DFT results

- m-hafnium dioxide, tin replacing hafnium paired with calcium replacing hafnium: r²SCAN minimum computed energy of the pair at 4.54 Å relative to the pair at its shortest separation (total charge -2) 0.08 eV
- zinc-blende GaAs [F-43m], Ga on As's site next to O on As's site: r²SCAN minimum computed energy of the pair at 5.67 Å relative to the pair at its shortest separation (total charge -1) 0.42 eV
- rhombohedral perovskite lanthanum aluminum oxide, oxygen vacancy defect paired with magnesium replacing aluminum: r²SCAN minimum computed energy of the pair at 4.14 Å relative to the pair at its shortest separation (total charge +1) 0.11 eV, minimum computed energy of the pair at 4.34 Å relative to the pair at its shortest separation (total charge +1) 0.10 eV, minimum computed energy of the pair at 4.35 Å relative to the pair at its shortest separation (total charge +1) 0.11 eV
- zinc(II) oxide (ZnO), tin replacing zinc paired with copper replacing zinc: r²SCAN minimum computed energy of the pair at 4.56 Å relative to the pair at its shortest separation (total charge +1) 0.40 eV